DFT results

Pb2CdSnTe4 (space group R3m), +2% uniaxial strain along [0001], other dimensions held | r2SCAN | calculated electronic band gap 0.4 eV